Simulation summary

wurtzite ZnO [P63mc], Ag on Zn's site next to a vacancy of O, charge +2, spin 1/2, about Cs symmetry, nucleus: Zn with 4 O at 1.96 to 2.01 Å, 3.28 Å from the atom with the most spin, mean of 2 alike
functional: r2SCAN on HSE06 geometries
quadrupole coupling constant of ⁶⁷Zn: 6.44 MHz
net unpaired spin inside the atomic Voronoi polyhedron: 0.004 electrons

elemental silicon, platinum–zinc complex (PtSi–ZnSi), charge -1, spin 1/2, about Cs symmetry, nucleus: Zn with 3 Si at 2.35 to 2.37 Å and 1 Pt at 2.54 Å, part of the defect, 2.54 Å from the atom with the most spin
functional: HSE06
remark: sensitive to the k-mesh
quadrupole coupling constant of ⁶⁷Zn: 40.4 MHz
η_Q: 0.22
net unpaired spin inside the atomic Voronoi polyhedron: 0.022 electrons
site-projected net spin of s character (PAW sphere): -0.002 electrons
local p-channel spin population (PAW-sphere projection): 0.007 electrons
d-orbital spin population in the atom's PAW sphere: 0.007 electrons